Ni4In3Sn3 [P2/m], (1,1) superlattice / HISS / N(E) within ~0.4 eV of EF: 0.266 states/eV per atom
La2Ce2Au3Ga [Pmm2], (1,1) superlattice / DFT (r2SCAN) (remark: doubtful: it includes the strain energy of another functional's geometry) / formation enthalpy: -0.8 eV/atom